BaO (space group P6_3/mmc)
functional: DFT-r2SCAN
density: 6.08 g/cm³
energy above competing phases: 11 meV/atom
cohesive energy: 5.19 eV/atom
lab value: BaO (Fm-3m): cohesive energy = 233.3 kcal/mol (experimental atomization energy per formula unit); BaO (rock salt, Fm-3m): density = 5.992 g/cm³ (298 K, X-ray density)

Ti2InN (space group P63/mmc)
functional: DFT-r2SCAN
density: 6.47 g/cm³
energy above competing phases: -53 meV/atom
states at Fermi level: 0.56 per eV per atom
lab value: density = 6.54 g/cm³ (hexagonal, X-ray density)

Li4MnZr2Br12 (space group Cmmm)
functional: r2SCAN+rVV10
density: 4.23 g/cm³
energy above competing phases: 4 meV/atom
cohesive energy: 3.68 eV/atom

ZnNi2WO6 (space group R3)
functional: DFT-r2SCAN
density: 7.45 g/cm³
energy above competing phases: 62 meV/atom
cohesive energy: 5.27 eV/atom

BaCd2In2 (space group I4/mmm)
functional: DFT-PBEsol
density: 7.06 g/cm³
states at Fermi level: 0.46 per eV per atom

orthorhombic SiS2 (space group Ibam)
functional: r2SCAN+rVV10
density: 2.10 g/cm³
energy above competing phases: 7 meV/atom
cohesive energy: 4.40 eV/atom
lab value: density = 2.02 g/cm³ (orthorhombic), cohesive energy = 4.21 eV per atom (heats of formation)

Sr2Cu2Ga (space group Immm)
functional: DFT-r2SCAN
density: 5.11 g/cm³
energy above competing phases: 44 meV/atom
cohesive energy: 3.04 eV/atom
states at Fermi level: 0.57 per eV per atom

FeAlO3 (space group R3c)
functional: r2SCAN+U
density: 4.68 g/cm³
energy above competing phases: 27 meV/atom

θ-CuGa2
functional: DFT-r2SCAN
density: 7.40 g/cm³
energy above competing phases: 20 meV/atom
cohesive energy: 3.27 eV/atom
states at Fermi level: 0.23 per eV per atom

Li3CoN2 (space group Immm)
functional: DFT-r2SCAN
density: 3.30 g/cm³
cohesive energy: 3.51 eV/atom

Y2O2(O2) (space group C2/m)
functional: r2SCAN+rVV10
density: 4.91 g/cm³
energy above competing phases: 196 meV/atom
cohesive energy: 6.45 eV/atom

Sr(BF4)2 (space group I4/m)
functional: r2SCAN+rVV10
density: 2.56 g/cm³
energy above competing phases: 22 meV/atom
cohesive energy: 5.45 eV/atom

Li5OsIrSi3 (space group R3m)
functional: DFT-r2SCAN
density: 5.98 g/cm³
states at Fermi level: 0.381 per eV per atom

Bi4SnS7 (space group P-3m1)
functional: r2SCAN+rVV10
density: 6.31 g/cm³
energy above competing phases: 42 meV/atom
cohesive energy: 3.36 eV/atom

Ir3O6(O2) (space group P2/m)
functional: vdW-DF3-opt2
density: 9.62 g/cm³
energy above competing phases: 98 meV/atom
states at Fermi level: 0.59 per eV per atom

CaIrO3-type NaMgF3
functional: DFT-r2SCAN
density: 3.18 g/cm³
energy above competing phases: 28 meV/atom
cohesive energy: 4.57 eV/atom
lab value: NaMgF3 (neighborite, perovskite type, Pcmn, Pnma): density = 3.058 g/cm³ (X-ray density)

LiInPo2 (space group I-42d)
functional: r2SCAN+rVV10
density: 6.31 g/cm³
energy above competing phases: -2 meV/atom
cohesive energy: 2.82 eV/atom

CsNbN2 (space group I-42d)
functional: r2SCAN+rVV10
density: 5.05 g/cm³
energy above competing phases: -225 meV/atom
cohesive energy: 5.34 eV/atom

Na6NHBr2 (space group Fm-3m)
functional: DFT-r2SCAN
density: 2.43 g/cm³
energy above competing phases: 162 meV/atom
cohesive energy: 2.28 eV/atom

Nb2CN (space group R-3m)
functional: r2SCAN+rVV10
density: 7.97 g/cm³
energy above competing phases: 57 meV/atom
cohesive energy: 7.47 eV/atom
states at Fermi level: 0.29 per eV per atom

K2SnGeH6 (space group Pm)
functional: r2SCAN+rVV10
density: 2.65 g/cm³
energy above competing phases: 25 meV/atom
cohesive energy: 2.49 eV/atom

LiSnCl3 (space group R3c)
functional: r2SCAN+rVV10
density: 3.17 g/cm³
cohesive energy: 3.37 eV/atom

SrZnOSe (space group P6_3mc)
functional: DFT-r2SCAN
density: 4.98 g/cm³
energy above competing phases: 0 meV/atom
cohesive energy: 4.16 eV/atom

Ti2Al7C (space group R-3m)
functional: DFT-r2SCAN
density: 3.19 g/cm³
energy above competing phases: 134 meV/atom
cohesive energy: 4.48 eV/atom
states at Fermi level: 0.46 per eV per atom